Computed values

The reaction Si-O + HBr → Si-Br + H-O of one molecule with one Si-O bond in vitreous Si2N2O (at one 1.6 Å bond picked as typical, with the attacked Si bonded to 3 O and 1 N, and the leaving O to 2 Si at an angle of 145° to the bond) was studied in PBE0-D3(BJ) on r2SCAN+rVV10 geometries (remark: barely checked against measurements; a learned potential made the glass; other bonds change too; probably about 0.2 eV too low, to judge by coupled cluster on molecules; the attacked bond doesn't fully break), where its transition-state energy (relative to the free gas and the empty glass) equals 3.50 eV and its activation barrier (from the molecule's lowest state beside the bond) equals 0.97 eV.
The reaction O-H* + AlMe2(OiPr) → O-AlMe(OiPr)* + CH4 (AlMe2(OiPr) = isopropoxodimethylaluminium) at a full inhibitor layer of acetic acid (bound by AcOH + OH* → C2H3O2* + H2O; 3.4 per nm²), less one molecule per cell, on amorphous SiO2 with 4.1 OH/nm² (1.45 nm² cell) was studied in rev-vdW-DF2//r2SCAN+rVV10 (remark: not checked against measurements; one patch of a glass that a learned potential made; the slab has a lower form), where its transition-state energy (relative to the separated reactants) equals -0.44 eV, its activation barrier (from the adsorbed state) equals 0.81 eV, its shift of the transition-state energy by the inhibitor (inhibited less uninhibited surface, each at its best site) equals 0.58 eV, its reaction energy (from the separated reactants to the adsorbed products) equals -2.15 eV and its reaction energy (from the separated reactants to the separated products) equals -2.38 eV.
Within r2SCAN+rVV10, the reaction O-H* + Ru(tmm)(CO)3 → O-Ru(CO)3(tmm·H)* (Ru(tmm)(CO)3 = tricarbonyl(trimethylenemethane)ruthenium) at a full inhibitor layer of bis(dimethylamino)dimethylsilane (bound by SiMe2(NMe2)2 + H* → SiC4H12N* + C2H7N; 2.0 per nm²), less one molecule per cell, on amorphous TiO2 with 4.1 OH/nm² (1.46 nm² cell) (remark: not checked against measurements; one patch of a glass that a learned potential made) is found to have a transition-state energy (relative to the separated reactants) of 0.42 eV, an activation barrier (from the adsorbed state) of 1.21 eV, a shift of the transition-state energy by the inhibitor (inhibited less uninhibited surface, each at its best site) of 0.14 eV and a reaction energy (from the separated reactants to the adsorbed products) of -0.76 eV.
Within r2SCAN+rVV10, the reaction P-O + HF → P-F + H-O of one molecule with one P-O bond in PSG with a cation fraction P/(P + Si) of 1/9 (model Si32P4O74) (at one 1.58 Å bond picked for a low transition state, with the attacked P bonded to 4 O, and the leaving O to 1 P and 1 Si at an angle of 137° to the bond) (remark: barely checked against measurements; the glass is a bond-switching model; other bonds change too; probably about 0.2 eV too low, to judge by coupled cluster on molecules; the highest of 2 saddles; the H passes by way of another atom; a higher saddle may lie on the way) is found to have a transition-state energy (relative to the free gas and the empty glass) of 0.56 eV and an activation barrier (from the molecule's lowest state beside the bond) of 1.36 eV.
The reaction HfCp(OMe)3 → C8H13HfO3* + H* (by C-H scission; HfCp(OMe)3 = (cyclopentadienyl)trimethoxohafnium) at a full inhibitor layer of bis(dimethylamino)dimethylsilane (bound by SiMe2(NMe2)2 → SiC4H12N* + C2H6N*; 1.3 per nm²) on clean (110) facet of W (1.48 nm² cell) was studied in r2SCAN+rVV10 (remark: not checked against measurements), where its transition-state energy (relative to the separated reactants) equals 0.76 eV, its activation barrier (from the adsorbed state) equals 1.42 eV, its shift of the transition-state energy by the inhibitor (inhibited less uninhibited surface, each at its best site) equals 4.06 eV and its reaction energy (from the separated reactants to the adsorbed products) equals -0.14 eV.
Within r2SCAN on r2SCAN+rVV10 geometries, the reaction Si-O + H2 → Si-H + H-O of one molecule with one Si-O bond in vitreous HfSiO4 (at one 1.59 Å bond picked for a low transition state, with the attacked Si bonded to 4 O, and the leaving O to 1 Si and 1 Hf at an angle of 103° to the bond) (remark: barely checked against measurements; a learned potential made the glass; probably about 0.2 eV too low, to judge by coupled cluster on molecules; the search is unsure in glasses with a metal; the attacked bond doesn't fully break) is found to have a transition-state energy (relative to the free gas and the empty glass) of 1.69 eV and an activation barrier (from the molecule's lowest state beside the bond) of 1.57 eV.
The reaction O-H* + SiMe3(NMe2) → O-SiMe3* + HNMe2 (SiMe3(NMe2) = (dimethylamino)trimethylsilane) on hydroxylated m-ZrO2(-111), bridging OH coverage 4.5 nm⁻² (1.33 nm² cell) was studied in ωB97M-V//r2SCAN+rVV10 (remark: r2SCAN+rVV10 missed its lab check on barriers), where its transition-state energy (relative to the separated reactants) equals -0.35 eV.
Within rev-vdW-DF2//r2SCAN+rVV10, the reaction C5HF6O2* + H2 → Hhfac + H* at a full inhibitor layer of hexafluoroacetylacetone (enol) (bound by Hhfac → C5HO2F6* + ½ H2; 2.7 per nm²) on clean (111) facet of Cu (1.48 nm² cell) (remark: r2SCAN+rVV10 missed its lab check on layers' densities and losses; a lower path may exist) is found to have a transition-state energy (relative to the separated reactants) of 0.56 eV and a largest barrier from a minimum on the path itself of 0.40 eV.